Simulation summary

formula  symmetry  system  method  remark  result
monoclinic AgBiZn  C2/m, #12  neutral Zn_Bi center, 24-atom supercell  r²SCAN  -  density of states within about 0.4 eV of the Fermi energy 0.265 states/eV per atom
orthorhombic Mg5NiPt6  Immm, #71  -  r²SCAN  -  density of states within about 0.4 eV of the Fermi energy 0.458 states/eV per atom
hexagonal InPtTh  P-62m, #189  neutral V_Th center, 27-atom supercell  HSE  -  density of states within about 0.4 eV of the Fermi energy 0.462 states/eV per atom
MoFe2Al  Fm-3m  Pb substituting for Mo, 1 in 8  MVS  not the ground state; doubtful  density of states within about 0.4 eV of the Fermi energy 1.020 states/eV per atom; spin polarization near the Fermi level -33.99 %; total spin magnetic moment of the cell 29.85 μB; maximum local spin moment 2.340 μB
Ir3Rh3Pt2Al8  Fmm2  -  HSE  -  density of states within about 0.4 eV of the Fermi energy 0.199 states/eV per atom; formation energy referenced to the Pmmm phases of Rh3PtAl4 and Ir3PtAl4 1.015 meV per atom
tetragonal AgAuMg2  P4/mmm, #123  -  HSE  -  density of states within about 0.4 eV of the Fermi energy 0.254 states/eV per atom
cubic Cu3O12Ti4  Im-3, #204  neutral V_Cu center, 38-atom supercell  OFR2  -  density of states within about 0.4 eV of the Fermi energy 0.471 states/eV per atom
orthorhombic Ir11La6PdSb9Sc3  C222, #21  -  optB88-vdW  -  density of states within about 0.4 eV of the Fermi energy 0.651 states/eV per atom
cubic Ag3In8Zn  Pm-3m, #221  -  LDA  -  density of states within about 0.4 eV of the Fermi energy 0.404 states/eV per atom
rhombohedral CuNiSr2  R3m, #160  neutral V_Ni center, 28-atom supercell  BEEF-vdW  -  density of states within about 0.4 eV of the Fermi energy 0.695 states/eV per atom
tetragonal ordered Ba0.5Sr0.5RuO3  I-42m, #121  Nb_Ru center, 1 of 6 replaced  optB88-vdW  -  density of states within about 0.4 eV of the Fermi energy 0.534 states/eV per atom; spin polarization near the Fermi level -8.66 %; total spin magnetic moment of the cell 6.731 μB; maximum local spin moment 0.963 μB
trigonal In2PdRh3Y2  P3m1, #156  neutral In_Y center (next to 6 In, 3 Pd and 5 Rh), 32-atom supercell  HSE  -  density of states within about 0.4 eV of the Fermi energy 0.423 states/eV per atom
tetragonal Ag5MgSc4  P4/mmm, #123  -  r²SCAN  -  density of states within about 0.4 eV of the Fermi energy 0.751 states/eV per atom
gamma-AlTi  P4/mmm, #123  Ru_Ti center, doped with 12.5% ruthenium  HSE  -  density of states within about 0.4 eV of the Fermi energy 0.527 states/eV per atom
tetragonal MgPt4Sc5  P4/mmm, #123  -  r²SCAN  -  density of states within about 0.4 eV of the Fermi energy 0.668 states/eV per atom
monoclinic AsGa6N3P2  Pm, #6  -  N12  -  density of states within about 0.4 eV of the Fermi energy 0.032 states/eV per atom
HfTiMoNi  P4mm  neutral Ni vacancy, 32-atom cell  HSE  -  density of states within about 0.4 eV of the Fermi energy 0.643 states/eV per atom
tetragonal HfNi2Si2  I4/mmm, #139  Ru_Hf center, 1 of 5 replaced  optPBE-vdW  -  density of states within about 0.4 eV of the Fermi energy 0.545 states/eV per atom
tetragonal AuCu2GaS4  I-42m, #121  neutral S_i center, 32-atom supercell  r2SCAN+SOC  -  density of states within about 0.4 eV of the Fermi energy 0.518 states/eV per atom
monoclinic PSSc4Se2  P2/m, #10  neutral Se_S center, 32-atom supercell  HISS  -  density of states within about 0.4 eV of the Fermi energy 0.349 states/eV per atom
tetragonal Ag2InY5  I4/mcm, #140  -  r2SCAN+D3(BJ)-ATM  -  density of states within about 0.4 eV of the Fermi energy 1.095 states/eV per atom
L1₁-ordered CuPt  -  In_Pt center, 1 of 16 replaced  r2SCAN+rVV10  -  density of states within about 0.4 eV of the Fermi energy 0.461 states/eV per atom
trigonal BiPdSe  P3m1, #156  neutral N_i center, 27-atom supercell  r²SCAN  -  density of states within about 0.4 eV of the Fermi energy 0.425 states/eV per atom
orthorhombic Ag2Al8Cu3  Cmmm, #65  Zn_Ag center, 1 of 4 replaced  r²SCAN  -  density of states within about 0.4 eV of the Fermi energy 0.249 states/eV per atom
tetragonal Co2Ti3W  P4/mmm, #123  -  MS1  -  density of states within about 0.4 eV of the Fermi energy 0.897 states/eV per atom
cubic Fe13Ge3  Pm-3m, #221  -  GGA-PBEsol  -  density of states within about 0.4 eV of the Fermi energy 0.970 states/eV per atom; spin polarization near the Fermi level -4.17 %; maximum local spin moment 2.431 μB
tetragonal RhTi3Zn2  P4mm, #99  Li_Zn center (next to 1 Rh, 9 Ti and 4 Zn), 1 of 8 replaced  r²SCAN  -  density of states within about 0.4 eV of the Fermi energy 0.695 states/eV per atom
tetragonal Al5RhZr  P4/mmm, #123  neutral Rh_i center, 28-atom supercell  HSE03  -  density of states within about 0.4 eV of the Fermi energy 0.245 states/eV per atom
tetragonal Ga3PdPt4Sr2  P-4m2, #115  -  HSE  -  density of states within about 0.4 eV of the Fermi energy 0.339 states/eV per atom
trigonal Mo4Nb3W2  P-3m1, #164  vanadium on the Mo site (next to 4 Nb and 4 W), 1 of 16 replaced  r²SCAN  -  density of states within about 0.4 eV of the Fermi energy 0.532 states/eV per atom
monoclinic C3Ge7Si2  Cm, #8  neutral V_C center (site 2 of 3), 36-atom supercell  GFN1-xTB (tight binding)  -  density of states within about 0.4 eV of the Fermi energy 0.223 states/eV per atom
tetragonal Al3PdRh2  P4/mmm, #123  Hg_Al center (8-fold site), doped with 8.33% mercury  WC  -  density of states within about 0.4 eV of the Fermi energy 0.378 states/eV per atom